DFT results

formula	theory	remark	refractive index n at λ = 1550 nm
Ge<sub>28</sub>Si<sub>36</sub>Te<sub>36</sub> glass	r²SCAN with HSE06's shift	a learned potential made the glass	3.964
amorphous As28Ge17Se55	r²SCAN with HSE06's shift	a learned potential made the glass	2.799
amorphous Ge7Se93	r²SCAN with HSE06's shift	a learned potential made the glass	2.561
amorphous Sb53Se30S11Te6	r²SCAN with HSE06's shift	a learned potential made the glass	4.292